Calculated properties

Q: What does PET-OMAD-S (machine-learned potential) give for Re₃Ru₅ (P-6m2)?
A: The shear modulus (Hill average) is 159.7 GPa, the Young's modulus (Hill average) is 412.2 GPa, the elastic constant C11 is 541.9 GPa, the elastic constant C12 is 232.7 GPa, the elastic constant C13 is 200.0 GPa and the elastic constant C33 is 600.2 GPa.

Task: estimate the BEEF-vdW result for Ta₈Al (I4/mmm) (+1% equibiaxial strain in (001)).
Answer: density of states within about 0.2 eV of the Fermi level 1.085 states/eV per atom, energy relative to the unstrained cell 2.159 meV/atom and mean in-plane stress, positive in tension 1.748 GPa

Q: What does DFT-LDA give for AlGa₂P₂Sb (Cm) (+1% equibiaxial strain in (100))?
A: The volume is 22.6 Å³ per atom.

Q: What does vdW-DF-cx give for Sc₂Sn (P6₃/mmc) (remark: without LO-TO splitting)?
A: The highest zone-center phonon is 243 cm⁻¹.

Task: estimate the HSE06 hybrid DFT result for Sn₆SiO₈ (F-43m).
Answer: calculated band gap 2.07 eV

Task: estimate the DFT (PBEsol) result for GeC (R3m).
Answer: calculated band gap 1.95 eV

Task: estimate the r2SCAN0 result for Al₂S₃ (Cm).
Answer: calculated band gap 3.74 eV
In the lab, Al2S3 (wurtzite) shows a band gap of 4.1 eV (298 K).

Task: estimate the r2SCAN+D3(BJ) result for SO3 (P21/c) (+3% biaxial strain in the (010) plane) (remark: without LO-TO splitting).
Answer: highest zone-center phonon 1524 cm⁻¹